Computed values

With LDA, we obtain for Ta$_{2}$MoSe$_{4}$Te$_{2}$ in P3m1 a density of states within about 0.2 eV of the Fermi level of 0.689 states/eV per atom.